DFT results

With r2SCAN, we obtain for Zr4Fe2Ga5 [P2/m] a volume per atom of 18 Å³/atom.
With r2SCAN, we obtain for orthorhombic Fe₇Ta₂ [Fmmm, no. 69] a NN Fe–Fe separation of 2.32 angstrom and a shortest Ta–Fe bond length of 2.73 angstrom.